Simulation summary

r2SCAN gives intermetallic Ba3GaAlSn2 in Imm2 a cell volume per atom of 35.5 Å³/atom.
r2SCAN gives Ba2BiI in P4/mmm a bulk modulus B_0 of 25 GPa.